Measurements on CaTe (Fm-3m) find a formation enthalpy of -263.6 kJ/mol (B1, 298.15 K). rock-salt CaTe (Fm-3m) was studied in r2SCAN (remark: doubtful: it includes the strain energy of another functional's geometry), where its formation enthalpy equals -1.91 eV atom⁻¹.

rhombohedral ordered Hf0.5Zr0.5C (R-3m, rhombohedral) was studied in PBEsol, where its formation enthalpy equals -0.98 eV atom⁻¹.

tetragonal ordered AlAs0.4Sb0.6 (I-4m2, tetragonal) was studied in PBE (remark: doubtful: it includes the strain energy of another functional's geometry), where its formation enthalpy equals -0.27 eV atom⁻¹.

Within MACE-MPA-0 (machine-learned potential), LiAsSe2 (C2/m) is found to have a formation enthalpy of -0.55 eV atom⁻¹.

monoclinic ordered Sn0.25Si0.75O2 (C2, monoclinic) was studied in r2SCAN, where its formation enthalpy equals -2.61 eV atom⁻¹.

rhombohedral Al2Ta3W3 (R32, rhombohedral) was studied in PET-OMAD-S (machine-learned potential), where its formation enthalpy equals -0.10 eV atom⁻¹.

Al6PSb4As (Pm) was studied in PET-OMat-S (machine-learned potential), where its formation enthalpy equals -0.24 eV atom⁻¹.

Within TPSS, monoclinic HfSe4Sn (Pc, monoclinic) (remark: doubtful: it includes the strain energy of another functional's geometry) is found to have a formation enthalpy of -0.75 eV atom⁻¹.

Within PET-MAD-S 1.6+D3(BJ) (machine-learned potential), rhombohedral AlCdInS4 (R3m, rhombohedral) is found to have a formation enthalpy of -0.97 eV atom⁻¹.

tetragonal ordered W0.5Mo0.5B (I-4m2, tetragonal) was studied in MACE-MPA-0 (machine-learned potential), where its formation enthalpy equals -0.45 eV atom⁻¹.

Within rSCAN, Ba3SrAl2Nb2O12 (I4mm) (remark: doubtful: it includes the strain energy of another functional's geometry) is found to have a formation enthalpy of -3.24 eV atom⁻¹.

tetragonal As2S6Zr (P42/m, tetragonal) was studied in PET-OMAD-S (machine-learned potential), where its formation enthalpy equals -0.47 eV atom⁻¹.

Within r2SCAN, tetragonal Ba3O5Si (I4/mcm, tetragonal) is found to have a formation enthalpy of -3.16 eV atom⁻¹.

Within PBE+D3, monoclinic BaI4O2Sr3 (Cm, monoclinic) (remark: doubtful: it includes the strain energy of another functional's geometry) is found to have a formation enthalpy of -2.36 eV atom⁻¹.

A sheet of ordered GeTe0.75Se0.25 was studied in SCAN (remark: doubtful: it includes the strain energy of another functional's geometry), where its formation enthalpy equals 0.03 eV atom⁻¹.

SnSTe (P3m1) was studied in r²SCAN+rVV10 (remark: doubtful: it includes the strain energy of another functional's geometry), where its formation enthalpy equals -0.26 eV atom⁻¹.

GaAlP2 (R3m) was studied in PBE+D3(BJ) (remark: doubtful: it includes the strain energy of another functional's geometry), where its formation enthalpy equals -0.50 eV atom⁻¹.

monoclinic CGe3Si3Sn (Cm, monoclinic) was studied in PET-MAD-S 1.6 (machine-learned potential), where its formation enthalpy equals 0.16 eV atom⁻¹.

monoclinic ordered AlP0.5As0.5 (Pm, monoclinic) was studied in PET-OMAD-S (machine-learned potential), where its formation enthalpy equals -0.49 eV atom⁻¹.

Within LDA, NaSbSeTe (Pmn21) (remark: doubtful) is found to have a formation enthalpy of -0.54 eV atom⁻¹.

Within PBE, monoclinic N5Sc4Y (C2/m, monoclinic) is found to have a formation enthalpy of -1.84 eV atom⁻¹.

A sheet of orthorhombic MoNbSe4 (Pmma, orthorhombic) (1 layer thick) was studied in PBE+rVV10L (remark: doubtful: it includes the strain energy of another functional's geometry), where its formation enthalpy equals -0.67 eV atom⁻¹.

cubic Fe4LiMgO8 (F-43m, cubic) was studied in PBEsol (remark: not the ground state; doubtful: the run may have ended in a false, metastable or unconverged electronic or spin state), where its formation enthalpy equals -1.53 eV atom⁻¹.

ScYAlN3 (P3m1) was studied in MACE-MPA-0 (machine-learned potential), where its formation enthalpy equals -1.50 eV atom⁻¹.

NbW2 (I4/mmm) was studied in PBEsol (remark: doubtful: it includes the strain energy of another functional's geometry), where its formation enthalpy equals -0.06 eV atom⁻¹.

CdZnTe2 (P3m1) was studied in PET-OMAD-S (machine-learned potential), where its formation enthalpy equals -0.37 eV atom⁻¹.

A sheet of monoclinic Bi2InS2SbTe4 (Pm, monoclinic) (1 layer thick) was studied in vdW-DF-cx (remark: doubtful: it includes the strain energy of another functional's geometry), where its formation enthalpy equals -0.24 eV atom⁻¹.

Within r²SCAN+rVV10, rhombohedral HgPbS2 (R3m, rhombohedral) is found to have a formation enthalpy of -0.38 eV atom⁻¹.

hexagonal ordered CdTe0.75Se0.25 (P63mc, hexagonal) was studied in PBE (remark: doubtful: it includes the strain energy of another functional's geometry), where its formation enthalpy equals -0.48 eV atom⁻¹.

Within PBE, tetragonal N3Sc2Y (P4/mmm, tetragonal) (remark: doubtful: it includes the strain energy of another functional's geometry) is found to have a formation enthalpy of -1.78 eV atom⁻¹.

Within PBE, LiC6 (P6/mmm) is found to have a formation enthalpy of -0.13 eV atom⁻¹.

Within r2SCAN, chalcopyrite MgSiAs2 (I-42d) is found to have a formation enthalpy of -0.42 eV atom⁻¹.